At the rev-vdW-DF2 level, adsorbed N$_{2}$H$_{4}$ on Ir(111) (remark: this method missed its lab check on binding energies) shows a harmonic free energy of adsorption at 10 Pa (200 °C) of -0.41 eV, a harmonic free energy of adsorption at 10 Pa (300 °C) of -0.15 eV and a harmonic free energy of adsorption at 10 Pa (400 °C) of 0.11 eV.

According to optB88-vdW//rev-vdW-DF2, adsorbed MoO$_{2}$Cl on Mo(111) (remark: the same calculation in rev-vdW-DF2 missed its lab check on binding energies) has a harmonic free energy of adsorption at 10 Pa (200 °C) of -5.32 eV, a harmonic free energy of adsorption at 10 Pa (300 °C) of -5.01 eV and a harmonic free energy of adsorption at 10 Pa (400 °C) of -4.71 eV.